DFT results

BN3Zr4(010) slab (Cmcm) / r2SCAN+rVV10 / surface energy: 1.75 J/m2
AgZn2InTe4 (I-42m), (102) surface / r2SCAN+rVV10 / surface energy: 0.42 J/m2